Computed values

We ran PBEsol+D3(BJ) on a 2D sheet of BiSbTe₃ (180°-twisted bilayer, Te-on-Te stacking) (remark: doubtful) and found that its ionization potential (IP) is 4.91 eV.
We ran DFT (LDA) on a 2D sheet of Si₃H (bilayer, one layer rotated by 180°, H at the hollow site) and found that its ionization potential (IP) is 4.72 eV.
We ran DFT (LDA) on a 2D sheet of ZrS₂ (180°-twisted bilayer, S-on-S stacking) and found that its ionization potential (IP) is 6.53 eV.
We ran revPBE+D3(BJ)+SOC on a sheet of CdI2 (two layers, parallel, I over I) and found that its ionization potential (IP) is 5.79 eV.
When a sheet of SnSb2Te4 (two layers, parallel, Te over a deeper Te) is calculated with DFT (PBE), the ionization potential (IP) is 4.66 eV.
When a 2D sheet of In₂SeS (180°-twisted bilayer, Se-on-S stacking) is calculated with HSE06@PBE (remark: doubtful), the ionization potential (IP) is 6.64 eV.
We ran PBE+D3(BJ) on a 2D sheet of MoSeTe (180°-twisted bilayer, Se-on-Mo stacking) (remark: doubtful) and found that its ionization potential (IP) is 4.16 eV.
We ran hybrid DFT (HSE06) on a 2D sheet of PtSe₂ (parallel-stacked bilayer, Se on top of Pt) and found that its ionization potential (IP) is 5.66 eV.
When a 2D sheet of WSe₂ (bilayer, one layer rotated by 180°, Se at the hollow site) is calculated with HSE06@PBE, the ionization potential (IP) is 5.15 eV.
When a sheet of LaLuGeI2 (two layers, parallel, I over I) is calculated with PBE+D3(BJ) (remark: doubtful), the ionization potential (IP) is 4.36 eV.
We ran HSE06@PBE on a 2D sheet of Sb₂SeTe₂ (remark: doubtful) and found that its ionization potential (IP) is 5.52 eV.
When a 2D sheet of HfS₂ (bilayer, parallel stacking, S over S) is calculated with DFT (LDA), the ionization potential (IP) is 6.38 eV.
We ran optB86b-vdW on a sheet of InTe and found that its ionization potential (IP) is 5.62 eV.
We ran HSE06@PBE on a 2D sheet of WSeTe (180°-twisted bilayer, Te-on-Se stacking) (remark: doubtful) and found that its ionization potential (IP) is 5.44 eV.
When a sheet of ScSbSe2Te is calculated with revTPSS (remark: doubtful), the ionization potential (IP) is 4.61 eV.
We ran PBE+D3(BJ) on a 2D sheet of BiSbSeTe₂ (180°-twisted bilayer, Te-on-Se stacking) (remark: doubtful) and found that its ionization potential (IP) is 4.82 eV.
When a 2D sheet of SbNbC₂ (180°-twisted bilayer, Sb-on-C stacking) is calculated with PBE+D3(BJ) (remark: doubtful), the ionization potential (IP) is 5.69 eV.
We ran DFT (PBE) on a 2D sheet of PtSSe (180°-twisted bilayer, Se-on-S stacking) (remark: doubtful) and found that its ionization potential (IP) is 6.30 eV.
We ran DFT (PBE) on a 2D sheet of In₂TeSe (180°-twisted bilayer, Se-on-Te stacking) (remark: doubtful) and found that its ionization potential (IP) is 4.98 eV.
We ran HSEsol on a 2D sheet of MoSTe (180°-twisted bilayer, S-on-Te stacking) (remark: doubtful) and found that its ionization potential (IP) is 3.63 eV.
When a sheet of InGaSe2 is calculated with PBEsol+D3(BJ) (remark: doubtful), the ionization potential (IP) is 5.88 eV.
We ran DFT (LDA) on a sheet of PbHgTe2 (two layers, parallel, Te over a hollow) (remark: doubtful) and found that its ionization potential (IP) is 5.37 eV.
When a 2D sheet of BiSbS₃ is calculated with HSEsol (remark: doubtful), the ionization potential (IP) is 6.60 eV.
When a sheet of GaSe (two layers, turned 180°, Se over a hollow) is calculated with rev-vdW-DF2, the ionization potential (IP) is 5.64 eV.
When a 2D sheet of SnS₂ (parallel-stacked bilayer, S on top of Sn) is calculated with revPBE+D3, the ionization potential (IP) is 6.64 eV.
When a 2D sheet of SnSSe (180°-twisted bilayer, Se-on-S stacking) is calculated with HSEsol (remark: doubtful), the ionization potential (IP) is 6.87 eV.
When a sheet of GaS (two layers, parallel, S over S) is calculated with HSE06@PBE, the ionization potential (IP) is 6.57 eV.
We ran DFT (LDA) on a sheet of InS (two layers, parallel, S over In) and found that its ionization potential (IP) is 6.27 eV.
We ran HSE06@PBE on a 2D sheet of MoSe₂ (bilayer, one layer rotated by 180°, Se at the hollow site) and found that its ionization potential (IP) is 5.24 eV.
When a 2D sheet of Bi₂SeTe₂ (180°-twisted bilayer, Te-on-Se stacking) is calculated with DFT (r2SCAN) (remark: doubtful), the ionization potential (IP) is 6.00 eV.
When a 2D sheet of WTe₂ is calculated with DFT (LDA), the ionization potential (IP) is 4.96 eV.
When a 2D sheet of SnSe₂ is calculated with PBE+D3(BJ), the ionization potential (IP) is 5.96 eV.